Simulation summary

Crystal  Case  Method  Remark  ΔE_TS relative to the clean surface (gas-phase reference for both) [eV]
reaction HCOOH* → HCO* + OH* on Rh(211) precovered with 1.7 hfac per nm²  1.78 nm² cell, hfac: hexafluoroacetylacetonate  optB88-vdW//rev-vdW-DF2  the same calculation in rev-vdW-DF2 missed its lab check on clean surfaces' barriers; the layer has a lower arrangement that the search missed; the search may have missed a lower arrangement of the layer; the clean surface's cell may differ in width  -0.04
the reaction Co(acac)2* → Co(CH3C(O)CHC(CH2)O)(acac)* + H* on Si-terminated CoSi2(111) precovered with 5.4 Cl per nm²  1.49 nm² cell, acac: acetylacetonate  optB88-vdW//rev-vdW-DF2  the same calculation in rev-vdW-DF2 missed its lab check on clean surfaces' barriers; it binds differently on the clean surface  -0.39
CH₃OH* → CH₃O* + H* on Mo(321) precovered with 1.2 C₆H₆/nm²  simulation cell of 1.67 nm² in the surface plane  rev-vdW-DF2  this method missed its lab check on clean surfaces' barriers; the clean surface's cell may differ in width  0.08
reaction Ru(dmbd)(CO)3* → Ru(CH3C(CH2)C(CH2)CH2)(CO)3* + H* on Ru(10-15) precovered with 11.8 H per nm²  1.69 nm² cell, dmbd: 2,3-dimethylbutadiene  RPBE//rev-vdW-DF2  the clean surface was searched harder than the layer; it binds differently on the clean surface  3.63
reaction Ir(cod)(Cp)* → Ir(cyclo[CCHCHCHCH])(cod)* + H* on Ir(211) precovered with 5.5 H per nm²  1.82 nm² cell, cod: 1,5-cyclooctadiene  r2SCAN+rVV10//rev-vdW-DF2  the same calculation in rev-vdW-DF2 missed its lab check on clean surfaces' barriers; the barrier may be far too high, as the path may not begin at the reactant's lowest pose; the clean surface's value is doubtful  0.88
reaction SiH4* → SiH3* + H* on Si-terminated MnP-type RhSi(011) (axes b < a < c) precovered with 4.4 CH2CHCH2 per nm²  simulation cell of 1.58 nm² in the surface plane  rev-vdW-DF2  this method missed its lab check on clean surfaces' barriers; the saddle has no imaginary mode on a rigid slab; the saddle is mainly another motion than the bond's breaking; it binds differently on the clean surface  0.86
SiHCl₃* dissociation to SiCl₃* + H* on the (110) face of Si-terminated Mo₃Si carrying 3.0 CO per nm²  simulation cell of 1.35 nm² in the surface plane  rev-vdW-DF2  this method missed its lab check on clean surfaces' barriers; the clean surface's value is doubtful  0.02